Computed values

compound; symmetry; system; method; remark; result
an extra Ti atom in amorphous Pd80Si20; -; relaxed from the largest voids, mean over sites; r2SCAN; a learned potential made the glass; "Bader charge of Ti (at rest) 1.57 e; Bader volume of Ti (at rest) 9.2 Å³; magnetic moment of Ti (at rest) 0 μB; distance from Ti to its nearest atom (at rest) 2.42 Å"
titanium interstitial in hydrogenated silicon nitride glass (SiN:H), 20 at.% hydrogen; -; total cell charge +2, mean over cells of the lowest-energy site; r2SCAN; the glass is a bond-switching model; "Bader charge of Ti 1.87 e; net spin moment 0.5 μB"
rutile TiO2; P42/mnm; Sc on Ti's site, charge -1, atom: Ti with 6 O at 1.90 to 2.00 Å, 3.0 Å from the defect; r2SCAN; -; "Bader charge of Ti (ground state) 2.33 e; change in the Bader charge of Ti (from the perfect crystal) -0.01 e"
Mo(110) slab with a p(2×1) array of O adatoms in threefold-coordinated hollows (½ monolayer); -; Ti atom (bonded to 4 N, and to 2 O of the surface) of intact adsorbed Ti(NMe2)4, surface coverage 0.89 nm⁻²; r2SCAN on r2SCAN+rVV10 geometries; at best metastable, as a reacted form is lower; "Bader charge of Ti (ground state) 2.10 e; Bader charge of Ti (with the core hole, counting its charge) 1.75 e; adsorbate's gain of Bader electrons with the core hole (which overstates the charge transfer) 1.03"
pristine Ni(111); -; "Ti atom (in C6H18N3Ti; bonded to 3 N, and to 2 Ni of the surface) of the adsorbed product of the step Ti(NMe2)4 → Ti(NMe2)3* + NMe2*, surface coverage 1.20 nm⁻²"; r2SCAN on r2SCAN+rVV10 geometries; the product may have lower forms; "Bader charge of Ti (ground state) 1.85 e; Bader charge of Ti (with the core hole, counting its charge) 1.48 e; local spin moment of Ti (ground state) -0.10 μB; local spin moment of Ti (with the core hole) 1.34 μB; adsorbate's gain of Bader electrons with the core hole (which overstates the charge transfer) 1.13"
titanium interstitial in hydrogenated SiCN glass, 21 at.% hydrogen; -; total cell charge +3, mean over cells of the lowest-energy site; r2SCAN; "the glass is a bond-switching model; the guest binds to a flaw of the glass in some cells"; "Bader charge of Ti 1.74 e; net spin moment 1 μB"